First-principles data

Crystal  Space group  System  Method  Remark  Overall reaction energy per atom removed [eV]
crystalline Al<sub>2</sub>O<sub>3</sub>  R-3c  etch reaction 1/2 Al2O3(s) + 3 HCl(g) + 2 NH3(g) → AlCl3(NH3)2(g) + 1.5 H2O(g)  RPBE//r2SCAN+rVV10  only r2SCAN+rVV10 has a lab check's verdict  -1.48
α-AlF<sub>3</sub> (01-12) surface with one additional AlF<sub>3</sub> unit on it  -  reaction Al* + 3 F* + 2 Sn(acac)2(g) → AlF(acac)2(g) + 2 SnF(acac)(g) at the added Al atom (originally bonded to 5 F), lateral cell area of 1.92 nm²  RPBE//r2SCAN+rVV10  r2SCAN+rVV10 missed its lab check on which materials etch  0.17
crystalline HfF<sub>4</sub>  C2/c  etch reaction HfF4(s) + 2 NH3(g) → HfF4(NH3)2(g)  ωB97M-V//r2SCAN+rVV10  only r2SCAN+rVV10 has a lab check's verdict  0.75